CaPtAsN in P4/nmm | LDA | computed electronic band gap: 0.00 eV